Calculations on the (111) facet of Pb<sub>2</sub>MgIrO<sub>6</sub> (space group C2/m) with r2SCAN meta-GGA yield a γ<sub>surf</sub> of 0.9 J/m2.
With r2SCAN meta-GGA, we obtain for the (311) surface of Ti2VMn (space group Fm-3m) a γ<sub>surf</sub> of 2.0 J/m2.
With r2SCAN meta-GGA, we obtain for the (001) facet of KLi<sub>2</sub>BaNb<sub>2</sub>As<sub>4</sub> (space group P-4m2) a γ<sub>surf</sub> of 0.3 J/m2.
With r2SCAN meta-GGA, we obtain for the (11-20) surface of Be15Al4O21 (space group P31m) a γ<sub>surf</sub> of 1.5 J/m2.
Calculations on the (0001) facet of Ti<sub>5</sub>MnSb<sub>3</sub> (space group P6<sub>3</sub>/mcm) with r2SCAN meta-GGA yield a γ<sub>surf</sub> of 1.2 J/m2.
Calculations on Ca2 Hf1 O6 Ru1(22-1) (space group Cc) with r2SCAN meta-GGA yield a γ<sub>surf</sub> of 1.4 J/m2.
Calculations on the (010) facet of neodymium orthoferrite (NdFeO<sub>3</sub>) with r2SCAN meta-GGA yield a γ<sub>surf</sub> of 1.2 J/m2.
Calculations on the (121) facet of Si<sub>3</sub>N<sub>4</sub> (space group Pnma) with r2SCAN meta-GGA yield a γ<sub>surf</sub> of 2.1 J/m2. In the lab, Si3N4 (phase not stated) shows a mean surface energy of 1.8 J/m² (clean powder surface).
Calculations on the (110) facet of TiVCrC (space group P4/nmm) with r2SCAN meta-GGA yield a γ<sub>surf</sub> of 2.2 J/m2.
Calculations on the (101) facet of Cu<sub>5</sub>In<sub>3</sub> (space group Pmm2) with r2SCAN meta-GGA yield a γ<sub>surf</sub> of 0.9 J/m2.
With r2SCAN meta-GGA, we obtain for the (210) facet of CsCl-type CoAl a γ<sub>surf</sub> of 2.7 J/m2.
Calculations on the (110) facet of Ca<sub>2</sub>SnS<sub>4</sub> (space group I-4) with r2SCAN+rVV10 (remark: perhaps lowered by a distortion) yield a γ<sub>surf</sub> of 0.3 J/m2.
With r2SCAN+U, we obtain for the (112) facet of CrVO4-type FePO<sub>4</sub> a γ<sub>surf</sub> of 0.6 J/m2.
With r2SCAN meta-GGA, we obtain for the (02-21) facet of YIrW<sub>3</sub>O<sub>12</sub> (space group R-3) a γ<sub>surf</sub> of 0.8 J/m2.
Calculations on the (010) facet of Th<sub>14</sub>Hf<sub>7</sub>TiO<sub>44</sub> (space group P1) with r2SCAN meta-GGA yield a γ<sub>surf</sub> of 1.4 J/m2.
Calculations on the (110) surface of NaRa4B3N6 (space group Im-3m) with r2SCAN meta-GGA (remark: may be polar) yield a γ<sub>surf</sub> of 0.9 J/m2.